Calculated properties

According to LAK on r2SCAN geometries, an In atom (neighbours O at 2.09, 2.10, 2.10, 2.20 and 2.24 Å; nearest metal In at 3.12 Å; 5.58 Å from the defect) at an O vacancy with one H 2.6 Å away (charge 0; as H on metal; the missing O was bonded to 1 Ga and 3 Zn; the metals nearest to the vacant site are Ga at 2.0 Å, Zn at 2.3 Å, Zn at 2.6 Å, Zn at 2.8 Å and Zn at 3.3 Å) in low-density a-InGaZnO4 (ρ = 5.53 g/cm³) (remark: not checked against measurements; a learned potential made the glass; the structure isn't a minimum in HSE06; it may ionize in a larger cell; the isotropic part lacks core polarization; this form is never the stable one in HSE06) has a ¹¹⁵In hyperfine tensor average (A_xx + A_yy + A_zz)/3 of 84.0 MHz, a ¹¹⁵In HFCC (smallest-magnitude principal component) of 83.0 MHz, a ¹¹⁵In hyperfine interaction along the principal axis of second-strongest coupling of 83.0 MHz and a ¹¹⁵In A-tensor principal value (largest by absolute value) of 86.0 MHz.